La5YIn6 [No. 71] by r2SCAN+D3(BJ)+SOC (remark: doubtful: it includes the strain energy of another functional's geometry) => formation energy -0.6 eV atom⁻¹
PuI3 [Cmcm], sheet, 1 layer by PET-OMat-S (machine-learned potential) (remark: doubtful: it includes the strain energy of another functional's geometry) => formation energy -1.3 eV atom⁻¹
Cu21SiGe2 [No. 71] by PBEsol => formation energy 0.0 eV atom⁻¹
YAlN2 [Pna21] by optB88-vdW (remark: doubtful: it includes the strain energy of another functional's geometry) => formation energy -1.7 eV atom⁻¹
BaRh2B2 [No. 139] by rev-vdW-DF2 (remark: doubtful: it includes the strain energy of another functional's geometry) => formation energy -0.5 eV atom⁻¹
Pd3In2Sb [No. 63] by PBEsol => formation energy -0.5 eV atom⁻¹
PtSbSe [No. 31] by PET-OMat-S (machine-learned potential) => formation energy -0.4 eV atom⁻¹
BaMgAuGa2 [No. 44] by PBEsol => formation energy -0.5 eV atom⁻¹
Pd5AgZn4 [No. 123] by MACE-MPA-0 (machine-learned potential) => formation energy -0.5 eV atom⁻¹
Mo2W2Cr9 [No. 160] by PET-OMat-S (machine-learned potential) => formation energy 0.1 eV atom⁻¹
Li4ScIn3Te8 [No. 12] by HSE06 => formation energy -0.8 eV atom⁻¹
Ti5Ru6As [No. 71] by r2SCAN+D3(BJ) => formation energy -0.8 eV atom⁻¹
In5N2As2Sb [Cm] by HSE06 (remark: doubtful: it includes the strain energy of another functional's geometry) => formation energy 0.0 eV atom⁻¹
Hf2NiAsP [No. 194] by LDA (remark: doubtful: it includes the strain energy of another functional's geometry) => formation energy -1.1 eV atom⁻¹
HfTa2MoC4 [No. 12] by PBEsol => formation energy -0.6 eV atom⁻¹
CaZnGe [No. 187] by vdW-DF3-opt2 (remark: doubtful: it includes the strain energy of another functional's geometry) => formation energy -0.6 eV atom⁻¹